According to r2SCAN with spin–orbit coupling, MgGa2Se4 in I-4 has a VB spin splitting of 32 meV, a linear spin-splitting coefficient for holes of 0.25 eV Å and a conduction band spin-splitting energy of 0.00 meV. At the DFT-r2SCAN level, Sc5CoRu4 in P4/mmm shows an interband part of Im ε(ω) at a photon energy of 0.5 eV of 47, an interband part of Im ε(ω) at a photon energy of 0.75 eV of 37, an interband part of Im ε(ω) at a photon energy of 1 eV of 19, an interband part of Im ε(ω) at a photon energy of 1.25 eV of 11, an interband part of Im ε(ω) at a photon energy of 1.5 eV of 8.6 and an interband part of Im ε(ω) at a photon energy of 2 eV of 9.2. According to DFT-r2SCAN, Y3Ir4P4 in Immm has a rigidity modulus of 86.9 GPa, a Young's modulus of 224 GPa, a negative ratio of transverse to axial strain of 0.29, a crystal density of 10.2 g cm⁻³, a bulk modulus of 174 GPa and an elastic anisotropy (universal index) of 0.12. At the r2SCAN+rVV10 level, InSn3Te4 in P4/mmm shows a Fermi-level DOS including spin-orbit effects of 0.19 per eV per atom. At the DFT-r2SCAN level, LaCu2Zn2 in I4/mmm shows a nearest-neighbour spacing d(Cu–Cu) of 2.50 Å, a distance between the nearest copper and zinc atoms of 2.51 Å and a distance between the nearest lanthanum and copper atoms of 3.15 Å. According to DFT-r2SCAN, La2Ge3 in Immm has a ħω_p of 2.74 eV, a vF,rms of 4.73 ×10⁵ m/s, a product of resistivity and mean free path of 33.7 ×10⁻¹⁶ Ω m², a ħω_p,min of 2.25 eV, a maximum plasma frequency of 3.35 eV and a ρ0λ along the best axis of 23.9 ×10⁻¹⁶ Ω m². According to DFT-r2SCAN, ScMn3Rh4 in Im-3m has a Sc 3d contribution to N(EF) in states per eV per Sc atom of 0.20, a Mn 3d contribution to N(EF) in states per eV per Mn atom of 0.54 and a Rh 4d contribution to N(EF) in states per eV per Rh atom of 0.62. At the DFT-r2SCAN level, IrPtAg in P4/nmm shows an avg. Bader vol. (Ir) of 14.2 Å^3, an avg. Bader vol. (Pt) of 16.5 Å^3 and an avg. Bader vol. (Ag) of 15.6 Å^3.